{"formula": "bare TiN(100)", "case": "surface Ti atom (bonded to 5 N, and to Cl of the adsorbate; 0.1 Å above the adsorbate-free surface's top heavy atom) beside adsorbed atomic Cl, coverage 0.86 per nm²", "xc": "r²SCAN+rVV10", "shortest bond length Ti-N [Å]": 2.13, "longest bond length Ti-N [Å]": 2.19, "bond length Ti-Cl (to the adsorbate) [Å]": 2.35}